[DFT (PBEsol)] Nb4MoGe3 (I4/mcm), (101) facet, 6.8 Å thin film: calculated band gap = 0.00 eV
[HISS] LaCoNiAs2 (I-4m2), (100) facet, 6.1 Å thin film: calculated band gap = 0.00 eV
[DFT-LDA] ZrIrNiAl (F-43m), (110) facet, 8.8 Å thin film: calculated band gap = 0.00 eV
[HSE06 hybrid DFT] Sc3CuZn3Si2 (P-62m), (10-10) facet, 22.1 Å thin film: calculated band gap = 0.00 eV
[HSE06 hybrid DFT] Pd3AgCu2 (P-3m1), (10-10) surface, 9.4 Å film: calculated band gap = 0.00 eV
[LDA (VWN)] Ga2Al (P4/mmm), (001) facet, 18.4 Å thin film: calculated band gap = 0.00 eV
[HSE06 hybrid DFT] Li5NBr2 (Immm): calculated band gap = 3.27 eV
[HSE06 hybrid DFT] V2AlC (vanadium aluminum carbide), thin (11-20)-oriented layer, ca. 7 Å thick, in the ordered crystal's own setting: calculated band gap = 0.00 eV
[HSE06 hybrid DFT] Ta3Si (I-4): calculated band gap = 0.00 eV [experiment: Ta3Si (A15, Pm-3n): band gap = 0 eV (a metal, no gap)]
[r2SCAN meta-GGA] Y4Cu3Zn (P4/mmm): calculated band gap = 0.00 eV
[DFT-LDA] IrNiCu2Ag3 (Cm): calculated band gap = 0.00 eV
[r2SCAN meta-GGA] NpOS (P4/nmm) (remark: doubtful): calculated band gap = 0.00 eV
[DFT-LDA] ReFeP (Pnma), (010) facet, 3.7 Å thin film: calculated band gap = 0.00 eV
[r2SCAN meta-GGA] Nb4AgSnC2 (P-6m2), (11-20) facet, 4.8 Å thin film: calculated band gap = 0.00 eV
[r2SCAN meta-GGA] Y2SiSe (R-3m), (11-20) surface, 6.1 Å film: calculated band gap = 0.00 eV
[vdW-DF-cx] YPt2Al (P63/mmc), (11-20) facet, 10.8 Å thin film: calculated band gap = 0.00 eV